Computed values

Calculations on a surface Co atom (bonded to 7 Si, and to In of the adsorbate; 0.6 Å below the adsorbate-free surface's top heavy atom) beside intact adsorbed InMe3 on bare CoSi2(111), ending in a Si-Co-Si trilayer (coverage 0.91 per nm²) with PBEsol ΔSCF on r2SCAN+rVV10 geometries (remark: its lab check passed, but had no case like this; its calibration, in a metal, may not carry over; at best metastable, as a reacted form is lower) yield a Co 2p3/2 binding energy (referenced to the Fermi level, calibrated to one measured line) of 778.35 eV.